1. WCo6Al5 [Cmmm]: DFT (r2SCAN) logarithmic derivative of the magnetic moment with respect to volume 1.95, bulk modulus B 189 GPa
2. Cr4Ge2CN [P-3m1]: DFT (r2SCAN) logarithmic derivative of the magnetic moment with respect to volume 1.30, bulk modulus B 155 GPa